Ag [Fm3̄m, No. 225], pure shear stress on the (001) plane in the [110] direction by r2SCAN meta-GGA -> true shear stress (at 1.4% shear strain) 0.58 GPa, true shear stress (at 3.5% shear strain) 1.44 GPa, true shear stress (at 7% shear strain) 2.79 GPa, true shear stress (at 10.5% shear strain) 3.75 GPa
bare rutile TiO2(110), ordered monolayer of the phosphonic acid C18H39O3P (R-PO(OH)2 → RPO3H* + H*, R = octadecyl, H* on a surface anion), 3.49 molecules per nm², 2 per cell by rev-vdW-DF2 (remark: this kind of calculation missed its lab check; sensitive to the slab's thickness; protons moved, so the layer isn't quite the equation's product) -> monolayer thickness (from the uncoated surface's top atom to the molecules', not counting H) 16.2 Å
gas-phase reaction In(NMe2)2(OH) → In(NMe2)(OH) + NMe2 by a collision-limit estimate on PBE0-D3(BJ) (remark: not checked against measurements) -> log10 of an upper bound on the high-pressure rate constant in s⁻¹ (200 °C) -2.7, log10 of an upper bound on the high-pressure rate constant in s⁻¹ (300 °C) 1.3
Hf(NH₃)Cl₃(a) → HfCl₃(a) + NH₃(a), HfN(100), Hf/N termination by harmonic transition-state theory on RPBE//rev-vdW-DF2 -> log10 of the forward rate constant in s⁻¹ (200 °C) 5.8, log10 of the forward rate constant in s⁻¹ (300 °C) 6.9, log10 of the forward rate constant in s⁻¹ (400 °C) 7.7, log10 of the backward rate constant in s⁻¹ (300 °C, per site at unit coverages) 8.9